First-principles data

[r2SCAN+rVV10] MgGe₂Bi₂ in P1, #1: formation energy per atom = -0.04 eV atom⁻¹